Simulation summary

With r2SCAN, we obtain for Y$_5$Si$_3$H (P6$_3$/mcm) an unscreened intraband plasma energy of 2.14 eV, a smallest principal Drude plasma energy ħω_p of 1.81 eV, a lowest bulk plasmon energy of 14.66 eV, a solar-weighted absorptance of an optically thick sample of 55 %, a T$_{lum}$ (film thickness 10 nm) of 29 % and a width of the photon-energy range with hyperbolic dispersion of 0.00 eV.